Calculated properties

## amorphous In-Ga mixed oxide with a molar In-to-Ga ratio of 1:1, O atom (bonded to 3 In; 2.53 Å from the defect) at an O vacancy holding two H (charge 0; as two H on metals; the missing O was bonded to 3 Ga; nearest metals Ga at 1.6 Å, Ga at 2.1 Å, Ga at 2.4 Å, In at 3.3 Å and Ga at 3.4 Å)
DFT (r2SCAN) results
remark: such values missed their lab check; a learned potential made the glass; includes a lasting rearrangement of the glass
quadrupole coupling C_Q of ¹⁷O: 5.16 MHz
field-gradient asymmetry η: 0.25